Q: What does PBE give for the (110) surface plane of Mn-Ni compound MnNi$_2$ (I4/mmm, #139) (9.3 Å thin film) (remark: doubtful)?
A: The electronic DOS in a window of about ±0.2 eV centered on the Fermi energy is 1.051 states/eV per atom and the spin polarization P close to the Fermi level is -28.11 %.

Q: What does PBEsol give for the (101) surface plane of copper oxide CuO (P4$_2$/mmc, #131) (5.0 Å thin film)?
A: The electronic DOS in a window of about ±0.2 eV centered on the Fermi energy is 0.653 states/eV per atom.

Task: estimate the SevenNet-l3i5 (machine-learned potential) result for the (110) surface of Pd2LiBi (Fm-3m) (6.8 Å film).
Answer: surface energy σ 0.47 J m-2

Task: estimate the PBEsol result for the AlBNSb(11$\bar{2}$0) surface (R3m, #160) (5.1 Å thin film).
Answer: mean NN distance 1.764 Å, slab thickness d between the centres of the outermost atoms 4.241 Å and minimum distance between any two atoms 1.401 Å

Task: estimate the r2SCAN result for the (100) surface plane of Fe-Co-Ni compound FeCoNi (C2/m, #12) (11.9 Å thin film) (remark: doubtful).
Answer: WF 4.96 eV

Q: What does PBE give for the tin germanide SnGe (P$\bar{6}$m2, #187)?
A: The calculated E$_{gap}$ is 0.00 eV.

Task: estimate the PBE result for carbon-site nitrogen (N$_\text{C}$) (site 1 of 5) in 15R-SiC (1 of 20 replaced).
Answer: calculated widest DOS gap near the Fermi level E$_F$ 1.404 eV and calculated occupied-unoccupied gap 0.000 eV
As measured, undoped SiC (15R, R3m) has a band gap of 3.02 eV (0 K, indirect).

Q: What does PW91 give for Ga substituting for Si (site 1 of 2) in α-Si3N4 (P31c) (1 in 12) (remark: doubtful: it includes the strain energy of another functional's geometry)?
A: The substitutional energy is 3.78 eV.

Task: estimate the PBEsol result for the neutral fluorine interstitial (F$_\text{i}$) in indium gallium oxide In$_3$GaO$_6$ (R3, #146) (supercell size: 40 atoms, reference: pure elements).
Answer: ΔE$_f$ 0.84 eV

Task: estimate the SevenNet-0 (machine-learned potential) result for the Ga$_3$Al$_2$As$_3$Sb$_2$(100) surface (I$\bar{4}$m2, #119) (8.4 Å thin film).
Answer: surface energy σ 0.46 J m-2

Q: What does PBEsol give for silicon-site arsenic (As$_\text{Si}$) (site 7 of 8) in hafnium titanium silicide HfTi$_3$Si$_4$ (Pm, #6) (with 12.5% arsenic)?
A: The lattice parameter a is 6.557 Å, the lattice parameter b is 3.678 Å, the lattice parameter c is 10.08 Å, the mean dopant–neighbour distance over the 9 closest atoms is 2.614 Å and the relative change in volume per atom is 0.759 %.

Q: What does PBEsol give for nickel-site gallium (Ga$_\text{Ni}$) in rutile-type NiF$_2$ (1 of 8 replaced) (remark: doubtful: the moment doesn't fit the electron count, so bands are partly filled on this k-mesh)?
A: The total spin magnetic moment of the cell is 1.589 Bohr magnetons and the maximum atom-resolved spin moment is 1.562 Bohr magnetons.

Q: What does rVV10 give for a two-dimensional crystal of cadmium nickel chloride CdNiCl$_4$ (C2/m, #12) (number of layers: 1)?
A: The net magnetization is 0.33 Bohr magnetons per atom.

Q: What does SevenNet-l3i5 (machine-learned potential) give for a neutral Zn-on-Te antisite (next to 6 Mn) in Mn2ZnTe3 (P-3m1) (24-atom cell, from the pure elements)?
A: The ΔE$_f$ is 1.70 eV.

Task: estimate the HSE06+D3(BJ) result for the zinc-blende CdO(110) surface (5.4 Å thin film).
Answer: ionization energy 6.35 eV

Q: What does r2SCAN give for CdHgZnTe3 (C2)?
A: The lattice parameter a is 6.393 Å, the lattice parameter b is 19.36 Å, the lattice parameter c is 4.519 Å, the ρ$_{calc}$ is 6.385 g/cc, the mean NN distance is 2.752 Å and the mean separation ⟨d⟩ between zinc and its 4 closest neighbors is 2.680 Å.